First-principles data

1. TiAl3-type Pd3In (I4/mmm), As substituting for In, 1 in 8: MACE-MPA-0 (machine-learned potential) substitution energy 0.80 eV
2. CoNi<sub>2</sub> (Immm), (001) facet, thickness t = 14.7 Å: LDA (remark: doubtful: it includes the strain energy of another functional's geometry) surface energy γ 2.97 J/m²
3. Sr<sub>3</sub>Cu<sub>2</sub>Ge<sub>3</sub> (Cmcm), (110) facet, thickness t = 7.9 Å: PBEsol surface energy γ 0.95 J/m²
4. MnPd<sub>6</sub>Bi (P4/mmm), Pt<sub>Pd</sub> center (next to 2 Bi, 2 Mn and 8 Pd), 1 out of 24: r²SCAN substitution energy 0.01 eV